Simulation summary

compound & space group & functional & result \\
\hline
ScInO3 & Pnma & r2SCAN meta-GGA & hole effective mass along the a axis 0.94 mₑ; mh* along c 3.0 mₑ; hole effective mass along [010] 3.8 mₑ \\
K1 Li1 Se2 Zn1 & #119 & r2SCAN meta-GGA & mh (∥ ab) 1.5 mₑ; mh* along c 0.80 mₑ \\
C14H22O8P2S2 & P-1 & r²SCAN+rVV10 & hole effective mass along the a axis 1.4 mₑ; hole effective mass at 15° from the b axis 17 mₑ \\
Bi1 O4 Ru1 & #15 & r2SCAN meta-GGA & m* of holes at 8° from the a-axis 0.27 mₑ; hole effective mass along [010] 0.84 mₑ; hole effective mass at 8° from the normal to the ab plane 1.0 mₑ \\
Ca1 Mn2 O10 P2 & #70 & r²SCAN+U & hole effective mass along [010] 0.89 mₑ; mh* along c 1.4 mₑ; hole effective mass along the a axis 2.8 mₑ \\
C14H10F2O4S2 & #2 & r²SCAN+rVV10 & effective mass of holes in the [101] direction 4.1 mₑ; m* of holes at 23° from the a-axis 20 mₑ \\
Fe1 S1 Se1 & #31 & r2SCAN meta-GGA & hole effective mass along [010] 0.64 mₑ; mh* along c 1.4 mₑ; hole effective mass along the a axis 1.5 mₑ \\
Ba1 Ca1 Te2 & #194 & r²SCAN+rVV10 & mh (∥ ab) 1.1 mₑ; mh* along c 0.18 mₑ \\
B12 Cs3 H12 I1 & #166 & r2SCAN meta-GGA & mh (∥ ab) 1.8 mₑ; mh* along c 2.1 mₑ \\
Cl1 K1 O2 V1 & #11 & r²SCAN+U & hole effective mass along [010] 1.8 mₑ \\
Nb1 Rb2 S1 Se2 & #12 & r²SCAN+rVV10 & hole effective mass along [010] 1.0 mₑ; mh* along c 11 mₑ \\
RbNa2As & Pmmn & r²SCAN+rVV10 & hole effective mass along the a axis 0.46 mₑ; hole effective mass along [010] 3.2 mₑ; mh* along c 16 mₑ \\
Ba1 O10 Si3 Y2 & #11 & r2SCAN meta-GGA & hole effective mass along [010] 4.5 mₑ; hole effective mass mh* at 13° from [001] 6.4 mₑ; effective mass of holes at 13° to the bc-plane normal 13 mₑ \\
Ba2 Cu2 F12 Ni1 & #2 & r²SCAN+U & hole effective mass at 13° from the b axis 2.8 mₑ; mh* at 27° from [1−11] 6.3 mₑ; hole effective mass at 16° from the normal to the ab plane 25 mₑ \\
Ba8 O22 V7 & #12 & r²SCAN+U & hole effective mass along [010] 0.81 mₑ \\
Ba2 Cs2 O6 Te1 & #12 & r2SCAN meta-GGA & m* of holes at 3° from the a-axis 1.8 mₑ; hole effective mass along [010] 2.2 mₑ; hole effective mass at 3° from the normal to the ab plane 35 mₑ \\
Li1 Nd1 O1 Se1 & #129 & r2SCAN meta-GGA & mh (∥ ab) 0.68 mₑ; mh* along c 1.6 mₑ \\
Ba2Ta2O7 & Imma & r2SCAN meta-GGA & mh* along c 1.7 mₑ; hole effective mass along [010] 1.8 mₑ; hole effective mass along the a axis 5.1 mₑ \\
N2 Si1 Sr1 & #64 & r2SCAN meta-GGA & mh* along c 0.67 mₑ; hole effective mass along the a axis 0.68 mₑ; hole effective mass along [010] 7.3 mₑ \\
Ba4 Se3 Si2 Te5 & #1 & r²SCAN+rVV10 & effective mass of holes at 6° to the bc-plane normal 0.31 mₑ; mh* at 15° from [01−1] 1.8 mₑ; mh* at 2° from [011] 2.2 mₑ \\
Lu2 O13 Te5 & #2 & r²SCAN+rVV10 & mh* at 5° from [101] 1.2 mₑ; hole mass 5° off the (010) normal 3.5 mₑ; mh* at 24° from [10−1] 5.5 mₑ \\
monoclinic Li3CrF6 & - & r²SCAN+U & mh* along c 12 mₑ \\
Cl1 Cs1 H1 I1 & #6 & r²SCAN+rVV10 & hole effective mass along [010] 0.71 mₑ; hole effective mass along the a axis 2.9 mₑ \\
Li1 O4 Rb1 S1 & #14 & r2SCAN meta-GGA & hole effective mass mh* at 16° from [001] 22 mₑ \\
Al4 Mn1 Se8 Zn1 & #5 & r2SCAN meta-GGA & hole effective mass along [010] 3.9 mₑ; mh* at 10° from [10−1] 4.1 mₑ; mh* at 10° from [101] 7.9 mₑ \\
Ag3 Hf1 Sc3 Te8 & #166 & r²SCAN+rVV10 & mh (∥ ab) 0.18 mₑ; mh* along c 0.98 mₑ \\
Cr2 K2 O8 Pb1 & #166 & r2SCAN meta-GGA & mh (∥ ab) 5.8 mₑ; mh* along c 6.2 mₑ \\
KLuCoO3 & Cmcm & r²SCAN+U & mh* along c 1.6 mₑ; hole effective mass along the a axis 1.7 mₑ \\
TbY3S6 & P21/m & r2SCAN meta-GGA & effective mass of holes in the [10−1] direction 0.37 mₑ; hole effective mass along [010] 1.8 mₑ; mh* at 3° from [101] 2.2 mₑ \\
K2MoO2(P2O7) & C2/c & r2SCAN meta-GGA & mh* at 13° from [101] 32 mₑ \\
As2 Cl9 Cs3 & #164 & r²SCAN+rVV10 & mh (∥ ab) 1.9 mₑ; mh* along c 0.63 mₑ \\
Al4 In1 Se7 & #31 & r²SCAN+rVV10 & hole effective mass along the a axis 3.1 mₑ; mh* along c 6.8 mₑ \\